Simulation summary

An O vacancy (charge +1; the missing O was bonded to 1 Ga and 3 Zn; nearest metals Ga at 1.8 Å, Zn at 2.5 Å, Zn at 2.5 Å, Zn at 2.7 Å and Zn at 3.7 Å) in a-InGaZnO$_4$ at a low density of 5.24 g/cm³ was studied in LAK on r2SCAN geometries (remark: not checked against measurements; a learned potential made the glass; this form is never the stable one in HSE06), where its In, Ga and H hyperfine-induced ESR width (SD of the full spectrum about its centre) equals 106.4 mT, its residual In, Ga and H hyperfine-induced ESR width without the dominant nucleus (SD of the full spectrum about its centre) equals 8.7 mT and its spin-density participation ratio normalised to a cell of about 170 atoms equals 0.028.